compound  space group  method  result
tetragonal Cu2WS4 (copper tungsten sulfide)  P-42c  r2SCANh  net magnetic moment μ 0.0 Bohr magnetons per atom
Ac2Be2O5  C2/c  DFT (r2SCAN)  atomic volume 12 Å³ per atom